Within LDA on r²SCAN+rVV10 geometries, a free-standing (111) film of 5 cation layers cut from polar orthorhombic (Pca21) Hf0.5Zr0.5O2 (polar axis c, Hf and Zr in alternate planes, with 2 × (OH⁻ added on the positive face and H⁺ added on the negative face) per 45 Å² cell) (remark: not checked against measurements; includes the effect of the field from its faces' net charge; it may have no barrier to the lower form; only metastable) is found to have a surface excess energy per unit area relative to the parent crystal and gaseous H2O at 0 K, averaged over both sides of 0.829 J/m², an energy with respect to the bulk monoclinic (P21/c) phase and isolated H2O at 0 K of 278.1 meV per cation and a H2O uptake energy of the bare film, normalised to the number of charge pairs placed on its faces (negative if favourable) of -2.157 eV.
Within one-shot HSE06 on r²SCAN+rVV10 orbitals and geometries, a freestanding ZrO2 membrane with (110) faces and 2 cation layers, derived from the tetragonal P42/nmc polymorph (2 oxygen per 26 Å² of each face exchanged for 2 fluorine apiece, indices for lattice parameters 3.6, 3.6 and 5.2 Å) (remark: not checked against measurements; the film left that phase as it relaxed, and what it became depends on the search) is found to have a surface excess energy per unit area, averaged over the top and bottom surfaces and referenced to the crystal and free HF and H2O at 0 K of -1.482 J/m² and a relative energy (references: monoclinic P21/c bulk, free HF and free H2O, 0 K) of -1126.7 meV per cation.
Within LDA on r²SCAN+rVV10 geometries, a freestanding (100)-oriented nonpolar Pbcn HfO2 thin film with a thickness of 6 cation layers (indexing cell 4.9 × 5.7 × 5.2 Å, biaxial strain: -3%, adsorbates: none) (remark: not checked against measurements; the film left that phase as it relaxed, and what it became depends on the search) is found to have a slab excess energy over the equally strained bulk, divided by the combined area of both faces of 1.651 J/m², an energy difference ΔE relative to the undeformed monoclinic (P21/c) bulk crystal of 671.5 meV per cation and an absolute difference in E_vac between the top and bottom surfaces of 0.00 eV.